{"compound": "SnTi3(210) slab", "space_group": "Fm-3m, #225", "method": "r2SCAN meta-GGA", "γ_surf [J/m2]": 1.66}